compound, symmetry, system, theory, remark, density of states within about 0.2 eV of the Fermi level [states/eV per atom]
MgSc2Pd3, P4/mmm, at p = 2.5 GPa, HSE, doubtful, 0.435